Computed values

r2SCAN+rVV10 run on hydrogen-covered silicon (001) 2×1 surface, reaction BCl3(g) + H* → BCl2* + HCl(g) (exchange with a surface group; the two bonds swap partners) at a surface Si atom, 2.36 nm² surface cell finished: formed B-Si bond length in the final state (FS) = 2.00 Å